Calculated properties

According to r²SCAN, Li₄SrPt in P6/mmm has a formation energy of -0.26 eV atom⁻¹.
At the r2SCAN+rVV10 level, SrO2 in Immm shows a theoretical minimum direct energy gap of 2.77 eV.